Calculations on K3Lu(O2)3 (R32) with HSE yield a theoretical direct gap Eg^dir of 4.08 eV and a crystallographic density Dx of 1.97 g cm⁻³.
With r²SCAN+rVV10, we obtain for NaGdTe2 (R-3m) a theoretical direct gap Eg^dir of 1.66 eV.
Calculations on CuMn2Cr2O8 (C2/m) with r²SCAN yield a theoretical direct gap Eg^dir of 0.89 eV.
With HSE, we obtain for GeO (P4/nmm) a theoretical direct gap Eg^dir of 2.79 eV and a crystallographic density Dx of 5.16 g cm⁻³.